Formula, Symmetry, Case, Theory, Remark, Result
SnZnSe2, Pmmn, -, r2SCAN meta-GGA, -, lattice parameter a 4.207 angstrom; cell parameter along the b axis 4.207 angstrom; c 12.32 angstrom
Ti3Rh3Pt3CuPd2, P-1, -, AM05, doubtful: it includes the strain energy of another functional's geometry, formation enthalpy -0.71 eV/atom
SrZn3Sb3, R-3, "Zn_{Sb}⁰ defect, calculated in a cell of 28 atoms", r2SCAN meta-GGA, -, average DOS within approximately ±0.4 eV of the Fermi level 0.234 states/eV per atom
Mn2Pt5Zn, -, "(100)-oriented film, approximately 8 Å thick, {110} in cubic notation", HSE06 hybrid DFT, -, magnetization M 1.23 μB/atom
FeCo4Ni7, P-1, -, HSE06 hybrid DFT, -, computed electronic band gap 0.00 eV
Rh3IrGe4, Pm, "neutral Ge-on-Ir antisite, 32-atom cell", r2SCAN meta-GGA, -, average outward relaxation of the first-neighbor shell around the defect 0.180 angstrom; max. displacement of host atoms 0.298 angstrom
UFeSi, Pnma, -, DFT-LDA, -, average DOS within approximately ±0.4 eV of the Fermi level 1.616 states/eV per atom
Ta5Nb2C7, R-3m, "substitutional vanadium impurity at the tantalum site (site 2 of 3), 20% V doping", r2SCAN meta-GGA, -, lattice parameter a 3.140 angstrom; c 53.45 angstrom; average distance from the impurity site to the 6 nearest atoms 2.155 angstrom; change in cell volume per atom -2.547 %
orthorhombic perovskite ScAlO3, -, "Ti_{Sc} defect, 1/8 substitution", SevenNet-0+D3(BJ) (machine-learned potential), -, substitution energy E_sub 2.12 eV
MoCo2, -, "(001)-oriented film, approximately 8 Å in thickness, {0001}-oriented with respect to the parent hexagonal axes", r2SCAN meta-GGA, -, magnetization M 0.65 μB/atom
Li6AsSb, P-6m2, "(11-20) facet, 4.5 Å thick film", DFT (PBEsol), -, computed electronic band gap 0.93 eV
CaTl2I4, C2/m, "(100) facet, 6.5 Å thick film", DFT (PBEsol), -, computed lowest direct bandgap 2.699 eV
Ti4In3, -, "(0001)-oriented film, ~12 Å thick ({0001} of the parent hexagonal lattice), outermost In replaced by Mg", HSE06 hybrid DFT, doubtful, E_vac − EF 4.02 eV
Li6S2Se, I4/mmm, -, PET-OMat-S (machine-learned potential), -, volume per atom 16.3 A^3/atom
Ta5S8, -, "Nb_{Ta} defect (site 1 of 3) in a sheet, 1/10 substitution", r2SCAN meta-GGA, -, substitution energy E_sub -0.47 eV
Au5Ag4Zn4, P-1, "V_{Ag}⁰ defect, 26-atom supercell, referenced to the pure elements", r2SCAN meta-GGA, -, formation enthalpy 0.50 eV
Y6RuGa2, P31m, "V_{Y}⁰ defect (12-fold site), 27-atom supercell, referenced to the pure elements", HSE06 hybrid DFT, doubtful: it includes the strain energy of another functional's geometry, formation enthalpy 2.03 eV
Cd2HgS3, Cmc21, "(100) facet, 12.4 Å thick film", PBEsol+D3, doubtful: it includes the strain energy of another functional's geometry, E_surf 0.57 J/m²
Zn6S5Se, C2, "(100) facet, 17.2 Å thick film", TM, doubtful: it includes the strain energy of another functional's geometry, E_surf 0.55 J/m²
InGaSe2, Imm2, "2D sheet, number of layers: 1", DFT-LDA, -, ionization potential (IP) 5.82 eV
Pt3Ag2, P1, "V_{Ag}⁰ defect (site 3 of 4), calculated in a cell of 30 atoms", r2SCAN+SOC, -, average DOS within approximately ±0.4 eV of the Fermi level 0.824 states/eV per atom
NaSc7C6, P1, near pair, DFT (PBEsol), -, shortest Na···Na pair distance d_min 2.586 angstrom
Y4Ru3Rh, P4/mmm, "V_{Rh}⁰ defect, calculated in a cell of 32 atoms", HLE17, -, average DOS within approximately ±0.4 eV of the Fermi level 0.573 states/eV per atom
NiAg2Zn5, I4/mmm, "(100) facet, 10.0 Å thick film", HSE06 hybrid DFT, -, computed electronic band gap 0.00 eV
KCN, Cc, "(010) facet, 10.9 Å thick film", DFT-LDA, -, ionization potential (IP) 6.09 eV
Y4Rh2Au, R-3m, "(10-11) facet, 8.2 Å thick film", PET-MAD-S 1.6 (machine-learned potential), -, E_surf 1.01 J/m²
In2PSb, Amm2, "(110) facet, 6.4 Å thick film", HSE06 hybrid DFT, doubtful: it includes the strain energy of another functional's geometry, E_surf 0.30 J/m²
GaAl3P2Sb2, Cm, "(010) surface, 6.2 Å film", HISS, -, ionization potential (IP) 5.88 eV
CdZn4S3Se2, I-4m2, "(100) facet, 3.9 Å thick film", vdW-DF-C09, doubtful: it includes the strain energy of another functional's geometry, E_surf 0.59 J/m²
ScRu2Ge2, I4/mmm, -, PBEsol+DMFT, -, largest paramagnetic-state d-shell local moment at long times 0.055 μB; largest instantaneous d-shell magnetic moment 1.444 μB
CdZn3S4, R3m, "(11-20) facet, 9.6 Å thick film", r2SCAN+D3(BJ), -, ionization potential (IP) 6.29 eV
Y5ScSiSe3S2, Cm, -, r2SCAN meta-GGA, -, D_calc 4.985 g cm⁻³; average nearest-neighbor distance 2.756 angstrom; lattice parameter a 6.898 angstrom; cell parameter along the b axis 11.93 angstrom; c 7.007 angstrom; lattice parameter β (conventional cell) 109.0 deg